Relaxed structures from a DFT study of N on C's site at the C core of the 30° Shockley partial in SiC (F-43m)

They can include metastable forms and reference structures, such as a clean host or a free molecule. Learned potentials proposed many of the starting structures, and made any amorphous part.

The defect in the dipole's cell (C287NSi288, charge +1), relaxed in r2SCAN:
576
Lattice="16.4965 -15.1155 0.7512 15.6266 15.1155 -0.6638 0 0 12.3218" pbc="T T T"
C 9.608 7.228 -0.273
Si 20.342 5.347 -0.167
C 20.325 7.232 -0.173
Si 11.405 7.853 -0.189
Si 22.094 7.859 -0.229
C 11.424 9.748 -0.168
C 16.853 2.197 -0.055
Si 13.273 2.823 -0.091
Si 18.618 2.83 -0.08
C 13.221 4.707 -0.142
C 18.573 4.716 -0.124
Si 15.003 5.336 -0.122
C 14.987 7.222 -0.132
Si 16.766 7.848 -0.128
C 16.773 9.736 -0.104
Si 13.22 10.371 -0.107
Si 18.546 10.359 -0.123
C 18.573 12.245 -0.071
Si 11.67 0.298 0.04
Si 16.936 0.311 0.031
C 13.27 12.262 -0.037
Si 15.068 12.898 -0.018
C 9.965 -0.375 0.115
Si 10.012 -2.24 0.224
Si 20.633 -2.188 0.179
C 22.52 -5.334 0.318
C 24.322 -2.76 0.333
Si 8.247 -4.822 0.365
Si 24.315 -4.681 0.387
N 8.262 -2.994 0.351
C 6.471 -5.372 0.452
Si 4.701 -2.234 0.548
Si 26.15 -2.173 0.653
C 4.741 -0.342 0.66
Si 3.049 0.319 0.745
C 31.685 -0.322 0.844
Si 29.929 0.318 0.897
C 3.241 2.208 0.914
C 26.305 -0.284 0.955
Si 5.06 2.818 0.974
Si 26.524 2.895 1.136
C 5.1 4.709 1.058
C 7.385 -0.531 1.248
C 26.544 4.769 1.169
Si 6.904 5.319 1.19
Si 8.709 7.873 1.241
C 8.784 2.138 1.318
C 24.752 2.35 1.257
C 10.524 4.699 1.328
Si 22.994 5.387 1.286
C 22.982 7.26 1.294
Si 10.566 2.81 1.386
Si 21.272 2.845 1.401
C 15.903 4.71 1.426
C 21.235 4.73 1.364
Si 12.314 5.334 1.381
Si 17.677 5.338 1.416
C 12.304 7.224 1.365
C 17.658 7.223 1.407
Si 19.431 7.847 1.38
Si 14.092 7.851 1.405
C 14.107 9.741 1.432
C 19.432 9.73 1.398
Si 15.892 10.368 1.448
C 23.088 -0.309 1.491
C 14.179 2.194 1.473
C 19.515 2.205 1.465
Si 15.952 2.825 1.473
C 15.936 12.259 1.509
Si 17.719 12.895 1.497
C 12.52 -0.326 1.619
C 17.844 -0.318 1.583
Si 9.005 0.271 1.578
Si 14.281 0.31 1.582
Si 19.6 0.32 1.55
Si 24.728 0.529 1.591
C 14.403 -12.902 1.693
Si 16.186 -12.272 1.672
C 16.231 -10.382 1.731
Si 18.018 -9.755 1.743
Si 16.221 -4.72 1.738
C 16.17 -2.834 1.687
Si 12.607 -2.207 1.701
Si 17.942 -2.203 1.683
Si 12.691 -9.737 1.779
C 12.69 -7.855 1.797
C 18.032 -7.865 1.765
Si 14.466 -7.232 1.765
Si 19.82 -7.239 1.8
C 14.445 -5.347 1.752
C 19.811 -5.347 1.781
Si 10.892 -4.739 1.813
Si 21.598 -4.712 1.829
C 10.829 -2.854 1.77
C 21.556 -2.823 1.763
Si 23.334 -2.159 1.785
C 23.416 -7.887 1.919
Si 9.131 -7.245 1.892
C 9.116 -5.354 1.899
Si 7.346 -2.295 1.861
C 25.221 -5.331 1.964
Si 5.571 -4.771 2.014
C 5.601 -2.899 2.027
Si 27.026 -4.726 2.112
Si 5.794 0.271 2.12
C 27.067 -2.833 2.188
Si 28.884 -2.215 2.263
C 2.192 -0.327 2.277
Si 0.442 0.316 2.327
C 29.032 -0.321 2.416
Si 27.297 0.325 2.504
C 5.994 2.146 2.504
C 27.379 2.227 2.646
Si 25.659 5.388 2.73
Si 7.818 2.745 2.782
Si 23.89 2.948 2.825
C 7.814 4.661 2.766
C 23.876 4.803 2.815
Si 9.607 5.321 2.841
C 9.609 7.227 2.808
C 22.163 2.226 2.941
C 13.219 4.706 2.939
Si 20.341 5.347 2.913
C 14.988 7.223 2.948
C 20.323 7.23 2.908
Si 11.404 7.855 2.892
Si 22.091 7.863 2.854
C 11.421 9.751 2.913
Si 22.224 0.332 3.041
C 11.482 2.183 2.968
C 16.855 2.197 3.024
Si 13.267 2.821 2.992
Si 18.619 2.83 3
C 18.573 4.715 2.955
Si 15.003 5.336 2.959
Si 16.768 7.85 2.952
C 16.779 9.74 2.976
Si 13.217 10.372 2.975
Si 18.557 10.365 2.958
C 13.261 12.264 3.047
C 18.606 12.257 3.005
C 15.189 -0.321 3.127
C 20.485 -0.31 3.118
Si 11.588 0.306 3.136
Si 16.945 0.311 3.109
Si 15.058 12.898 3.065
C 17.062 -12.905 3.201
Si 18.857 -12.275 3.213
C 13.5 -2.84 3.241
C 18.852 -2.832 3.248
Si 15.269 -2.205 3.214
C 9.79 -0.343 3.218
Si 13.53 -12.265 3.252
C 13.567 -10.374 3.304
C 18.906 -10.385 3.283
Si 20.702 -9.764 3.338
Si 15.347 -9.749 3.281
C 15.354 -7.86 3.302
Si 11.802 -7.235 3.349
Si 17.136 -7.235 3.301
C 11.781 -5.355 3.339
C 17.119 -5.347 3.287
Si 13.552 -4.724 3.292
Si 18.902 -4.72 3.304
Si 9.946 -2.213 3.319
Si 20.629 -2.194 3.264
C 10.028 -7.856 3.406
C 20.722 -7.867 3.354
Si 22.517 -7.239 3.431
C 22.522 -5.33 3.397
C 8.183 -2.823 3.436
C 24.331 -2.749 3.41
C 6.454 -5.375 3.535
Si 8.212 -4.741 3.458
Si 24.319 -4.677 3.466
Si 4.767 -2.243 3.628
Si 26.18 -2.185 3.73
C 4.95 -0.353 3.716
Si 3.144 0.304 3.808
C 31.657 -0.322 3.93
C 26.421 -0.316 4.047
Si 29.907 0.318 3.988
Si 24.774 0.528 3.957
C 3.263 2.196 3.987
Si 5.074 2.809 4.048
C 5.106 4.706 4.13
Si 26.537 2.904 4.221
C 26.549 4.776 4.249
C 24.781 2.344 4.342
Si 6.907 5.319 4.266
Si 8.709 7.874 4.32
C 8.752 2.127 4.418
C 10.518 4.693 4.412
C 21.233 4.729 4.445
Si 22.991 5.389 4.373
C 12.303 7.222 4.445
C 22.981 7.257 4.375
C 19.511 2.205 4.545
Si 10.554 2.799 4.473
Si 21.267 2.845 4.484
C 15.904 4.71 4.507
Si 12.311 5.331 4.462
Si 17.677 5.337 4.496
C 17.657 7.221 4.488
Si 14.092 7.85 4.485
Si 19.429 7.846 4.461
C 14.107 9.74 4.511
C 19.428 9.727 4.483
Si 15.893 10.368 4.526
C 23.197 -0.272 4.596
Si 14.285 0.31 4.645
Si 19.588 0.319 4.64
C 14.182 2.195 4.55
Si 15.954 2.825 4.552
C 15.939 12.259 4.583
Si 17.723 12.895 4.569
C 12.531 -0.327 4.667
C 17.835 -0.318 4.667
C 14.396 -12.901 4.774
Si 16.181 -12.27 4.753
C 16.229 -10.38 4.812
Si 18.016 -9.751 4.823
C 18.031 -7.861 4.845
Si 14.465 -7.23 4.847
C 14.443 -5.345 4.835
Si 16.219 -4.719 4.82
C 10.853 -2.857 4.834
C 16.166 -2.834 4.769
C 21.573 -2.809 4.843
Si 12.609 -2.21 4.774
Si 17.938 -2.203 4.765
Si 8.929 0.267 4.827
Si 12.693 -9.733 4.861
C 12.69 -7.852 4.879
Si 19.821 -7.235 4.881
C 19.814 -5.342 4.861
Si 10.888 -4.738 4.883
Si 21.604 -4.705 4.909
Si 23.364 -2.14 4.872
C 23.417 -7.887 4.997
Si 9.133 -7.251 4.958
C 9.123 -5.381 4.954
C 25.219 -5.33 5.045
Si 5.569 -4.772 5.103
C 5.578 -2.904 5.149
Si 7.331 -2.294 5.106
Si 27.025 -4.726 5.197
C 27.062 -2.833 5.282
C 2.204 -0.325 5.322
Si 28.878 -2.209 5.352
Si 0.45 0.316 5.384
Si 5.72 0.293 5.37
C 29.007 -0.314 5.519
Si 27.251 0.338 5.604
C 5.957 2.177 5.604
C 7.341 -0.49 5.682
C 27.378 2.233 5.732
C 7.808 4.673 5.848
Si 25.655 5.388 5.812
Si 7.797 2.763 5.871
Si 23.895 2.906 5.894
C 23.879 4.779 5.89
Si 9.605 5.324 5.923
C 9.609 7.23 5.888
Si 22.089 7.856 5.932
C 11.5 2.186 6.045
C 22.16 2.226 6.016
C 13.223 4.71 6.019
C 18.572 4.713 6.037
Si 15.004 5.337 6.039
Si 20.339 5.344 5.994
C 14.987 7.223 6.029
C 20.321 7.224 5.988
Si 16.766 7.849 6.033
Si 11.405 7.854 5.972
C 11.425 9.748 5.993
Si 18.546 10.36 6.038
Si 22.258 0.343 6.103
C 16.853 2.196 6.106
Si 13.274 2.827 6.07
Si 18.617 2.829 6.081
C 16.772 9.736 6.057
Si 13.22 10.371 6.054
C 18.572 12.245 6.091
C 13.271 12.262 6.124
Si 15.07 12.898 6.144
C 15.173 -0.32 6.211
C 20.502 -0.304 6.182
Si 11.669 0.303 6.202
Si 16.936 0.311 6.191
C 17.064 -12.905 6.275
Si 13.528 -12.265 6.337
Si 18.86 -12.275 6.287
C 13.497 -2.835 6.326
C 18.855 -2.831 6.327
Si 15.265 -2.204 6.297
Si 20.632 -2.188 6.339
C 9.975 -0.362 6.276
C 13.567 -10.374 6.385
C 18.908 -10.385 6.358
Si 20.704 -9.767 6.415
Si 15.346 -9.749 6.362
C 15.354 -7.86 6.382
C 20.722 -7.87 6.433
Si 11.797 -7.231 6.43
Si 17.136 -7.234 6.382
C 11.774 -5.349 6.422
C 17.12 -5.346 6.367
Si 13.547 -4.72 6.374
Si 18.903 -4.718 6.384
Si 9.988 -2.248 6.39
C 10.021 -7.85 6.491
Si 22.517 -7.241 6.51
C 22.52 -5.333 6.478
Si 8.249 -4.817 6.527
Si 24.315 -4.681 6.548
C 8.274 -2.995 6.522
C 24.322 -2.76 6.494
C 6.462 -5.393 6.614
Si 4.704 -2.233 6.71
Si 26.15 -2.173 6.814
C 4.737 -0.338 6.821
Si 3.048 0.319 6.906
C 31.686 -0.322 7.006
C 26.305 -0.284 7.116
Si 29.93 0.318 7.058
C 3.238 2.209 7.075
Si 5.057 2.822 7.135
C 5.099 4.713 7.219
Si 26.523 2.896 7.298
C 26.543 4.771 7.331
C 7.37 -0.502 7.421
C 24.752 2.35 7.418
Si 6.904 5.321 7.35
Si 22.993 5.385 7.447
Si 8.709 7.874 7.402
C 8.786 2.145 7.478
Si 10.566 2.812 7.545
C 10.525 4.702 7.489
C 21.235 4.728 7.525
Si 12.315 5.335 7.542
C 12.305 7.225 7.526
C 22.982 7.255 7.455
Si 19.43 7.847 7.539
C 14.18 2.195 7.634
C 19.515 2.204 7.626
Si 15.952 2.825 7.634
Si 21.271 2.844 7.562
C 15.903 4.71 7.588
Si 17.677 5.338 7.577
C 17.657 7.222 7.568
Si 14.093 7.852 7.566
C 14.107 9.742 7.593
C 19.431 9.729 7.56
Si 15.892 10.369 7.609
C 17.843 -0.318 7.744
C 23.088 -0.309 7.652
Si 9.001 0.273 7.729
Si 14.281 0.311 7.743
Si 19.6 0.319 7.711
C 15.938 12.259 7.672
Si 17.723 12.894 7.659
Si 16.186 -12.272 7.833
C 16.169 -2.834 7.849
Si 17.942 -2.203 7.845
C 12.524 -0.325 7.78
Si 24.728 0.529 7.752
C 14.403 -12.901 7.853
C 16.231 -10.382 7.892
Si 18.018 -9.755 7.903
Si 12.69 -9.736 7.941
C 18.032 -7.864 7.926
Si 14.465 -7.231 7.926
C 14.443 -5.346 7.914
C 19.81 -5.347 7.941
Si 16.22 -4.719 7.899
C 10.852 -2.852 7.942
C 21.556 -2.823 7.924
Si 12.61 -2.208 7.866
Si 23.334 -2.159 7.946
C 12.688 -7.854 7.959
Si 19.82 -7.239 7.961
Si 10.887 -4.735 7.976
Si 21.598 -4.712 7.99
Si 7.355 -2.3 8.002
C 23.416 -7.886 8.08
Si 9.133 -7.248 8.057
C 9.122 -5.377 8.071
C 25.221 -5.33 8.125
Si 5.572 -4.767 8.166
C 5.592 -2.895 8.199
Si 27.027 -4.726 8.273
C 27.067 -2.833 8.349
Si 5.798 0.276 8.275
Si 28.885 -2.215 8.424
C 2.193 -0.327 8.44
Si 0.443 0.315 8.489
C 29.032 -0.321 8.577
Si 27.298 0.325 8.665
C 5.989 2.152 8.665
C 27.379 2.227 8.807
Si 7.815 2.747 8.939
C 7.814 4.663 8.928
Si 25.659 5.388 8.895
Si 23.89 2.948 8.986
C 23.876 4.803 8.977
Si 9.607 5.322 9.002
C 9.609 7.228 8.969
Si 22.091 7.862 9.009
C 11.482 2.183 9.128
C 22.163 2.226 9.102
C 13.219 4.706 9.1
C 18.573 4.715 9.116
Si 15.003 5.336 9.12
Si 20.341 5.347 9.073
C 14.988 7.223 9.109
C 20.323 7.229 9.068
Si 11.404 7.855 9.053
Si 16.768 7.85 9.113
C 16.779 9.74 9.138
C 11.421 9.751 9.074
Si 13.217 10.372 9.136
Si 18.557 10.364 9.117
Si 22.224 0.332 9.202
C 16.855 2.197 9.185
Si 13.267 2.82 9.152
Si 18.619 2.83 9.16
C 13.262 12.264 9.208
C 18.609 12.257 9.173
Si 15.058 12.898 9.226
C 15.19 -0.321 9.289
C 20.485 -0.31 9.279
Si 11.588 0.305 9.292
Si 16.945 0.312 9.27
C 17.061 -12.905 9.362
Si 13.53 -12.265 9.413
Si 18.856 -12.275 9.374
C 18.906 -10.385 9.445
Si 15.347 -9.749 9.442
C 17.119 -5.347 9.448
C 13.504 -2.841 9.408
C 18.853 -2.833 9.41
Si 15.271 -2.205 9.378
Si 20.629 -2.194 9.425
C 9.79 -0.344 9.376
C 13.567 -10.374 9.464
Si 20.702 -9.763 9.5
C 15.354 -7.86 9.462
C 20.722 -7.867 9.516
Si 11.803 -7.235 9.511
Si 17.136 -7.235 9.462
C 11.782 -5.355 9.503
Si 13.553 -4.724 9.455
Si 18.902 -4.72 9.464
Si 9.946 -2.214 9.469
C 10.028 -7.856 9.575
Si 22.517 -7.239 9.592
C 22.522 -5.33 9.558
Si 8.212 -4.74 9.607
Si 24.319 -4.677 9.627
C 8.182 -2.82 9.63
C 24.331 -2.749 9.571
C 6.454 -5.376 9.693
Si 4.771 -2.244 9.783
Si 26.18 -2.185 9.891
C 4.954 -0.354 9.878
Si 3.146 0.303 9.969
C 31.657 -0.323 10.092
Si 29.908 0.318 10.149
Si 24.774 0.528 10.118
C 3.264 2.196 10.149
C 26.421 -0.316 10.207
Si 5.074 2.808 10.208
C 5.106 4.705 10.293
Si 26.538 2.903 10.383
C 26.55 4.774 10.412
Si 6.906 5.319 10.427
C 24.781 2.344 10.503
Si 22.992 5.39 10.534
C 22.982 7.262 10.536
Si 8.708 7.874 10.481
C 8.75 2.123 10.579
Si 10.553 2.797 10.632
Si 21.267 2.846 10.645
C 10.517 4.691 10.572
C 21.234 4.731 10.606
Si 12.311 5.329 10.623
C 12.302 7.221 10.606
C 17.658 7.222 10.649
Si 14.092 7.849 10.646
Si 19.43 7.846 10.619
C 19.43 9.727 10.644
C 14.181 2.193 10.711
C 19.512 2.206 10.706
Si 15.953 2.825 10.713
C 15.903 4.71 10.668
Si 17.677 5.337 10.657
C 14.107 9.74 10.672
Si 15.892 10.368 10.687
C 15.938 12.258 10.745
Si 17.722 12.895 10.73
C 12.529 -0.329 10.828
C 17.836 -0.318 10.829
C 23.197 -0.272 10.757
Si 14.285 0.309 10.805
Si 19.589 0.32 10.801
C 14.396 -12.901 10.935
Si 16.181 -12.27 10.914
C 16.169 -2.834 10.932
Si 12.612 -2.21 10.936
Si 17.94 -2.203 10.927
C 16.229 -10.38 10.973
Si 18.016 -9.752 10.984
Si 12.694 -9.735 11.022
C 12.691 -7.853 11.041
C 18.032 -7.861 11.006
Si 14.467 -7.231 11.008
Si 19.821 -7.235 11.042
C 14.445 -5.346 10.996
C 19.815 -5.342 11.022
Si 10.895 -4.741 11.044
Si 16.221 -4.72 10.981
C 10.84 -2.86 11.002
C 21.573 -2.809 11.004
Si 23.364 -2.14 11.033
Si 8.932 0.266 10.975
Si 9.132 -7.247 11.123
C 9.118 -5.357 11.126
Si 21.605 -4.705 11.07
C 23.417 -7.887 11.159
C 25.219 -5.33 11.206
Si 7.327 -2.289 11.246
Si 5.568 -4.777 11.254
C 5.595 -2.909 11.321
Si 27.024 -4.726 11.358
C 27.062 -2.834 11.442
Si 28.878 -2.209 11.512
C 2.206 -0.325 11.484
Si 0.45 0.315 11.545
Si 5.722 0.285 11.528
C 29.007 -0.314 11.68
C 7.349 -0.514 11.849
Si 27.251 0.337 11.765
C 5.963 2.168 11.764
C 27.378 2.232 11.893
Si 7.798 2.761 12.032
C 7.808 4.67 12.009
Si 25.655 5.388 11.972
Si 23.896 2.906 12.055
C 23.88 4.782 12.051
Si 9.605 5.323 12.083
C 11.495 2.179 12.207
C 22.16 2.227 12.177
C 20.502 -0.304 12.343
Si 22.258 0.343 12.265
C 17.065 -12.905 12.436
Si 18.861 -12.276 12.448
C 15.172 -0.32 12.372
Si 13.528 -12.266 12.498
C 13.568 -10.375 12.546
C 18.908 -10.386 12.519
Si 15.347 -9.75 12.523
C 15.355 -7.861 12.543
Si 17.137 -7.235 12.543
C 17.121 -5.347 12.529
Si 13.551 -4.722 12.535
Si 18.904 -4.718 12.545
C 13.496 -2.836 12.487
C 18.856 -2.831 12.488
Si 15.266 -2.204 12.458
Si 20.704 -9.768 12.576
C 20.722 -7.87 12.595
Si 11.801 -7.234 12.591
C 11.776 -5.35 12.583
C 10.021 -7.846 12.652
Si 22.516 -7.242 12.671
